Computed values

Formula & Space group & Theory & Result \\
\hline
trigonal zirconium niobium sulfide ZrNb3S8 & P-3m1, trigonal & rVV10 & elastic stiffness coefficient c33 53.85 GPa; elastic stiffness coefficient c44 14.58 GPa; Poisson's ratio (Voigt–Reuss–Hill average) 0.230 \\
rhombohedral Au2LiZn4 intermetallic & R-3m, rhombohedral & PBEsol & elastic stiffness coefficient c33 134.6 GPa; elastic stiffness coefficient c44 10.96 GPa; Poisson's ratio (Voigt–Reuss–Hill average) 0.411; longitudinal sound velocity vl (polycrystalline) 3.475 km s⁻¹; transverse wave speed cT in a polycrystalline solid 1.353 km s⁻¹; Debye temperature (elastic) 182.0 K \\
hexagonal titanium silicide Ti2Si3 & P63/mmc, hexagonal & PBEsol & elastic stiffness coefficient c33 224.5 GPa; elastic stiffness coefficient c44 122.0 GPa; Poisson's ratio (Voigt–Reuss–Hill average) 0.303; longitudinal sound velocity vl (polycrystalline) 7.203 km s⁻¹; transverse wave speed cT in a polycrystalline solid 3.826 km s⁻¹; Debye temperature (elastic) 504.6 K \\
tetragonal Sc3Pt2Ga intermetallic & P4/mmm, tetragonal & HSE06 & elastic stiffness coefficient c33 190.4 GPa; elastic stiffness coefficient c44 67.59 GPa; Poisson's ratio (Voigt–Reuss–Hill average) 0.311; longitudinal sound velocity vl (polycrystalline) 4.598 km s⁻¹; transverse wave speed cT in a polycrystalline solid 2.409 km s⁻¹; Debye temperature (elastic) 305.7 K \\